{"compound": "MoTaAlC", "space_group": "P-6m2", "method": "WC", "electronic DOS in a window of about ±0.2 eV centered on the Fermi energy [states/eV per atom]": 0.436}
{"compound": "Rh2ZnAl", "space_group": "Fm-3m", "system": "-1% uniaxial strain along [001]", "method": "SOGGA11", "lowest optical phonon frequency at Γ (imaginary shown as negative) [cm⁻¹]": 178.3}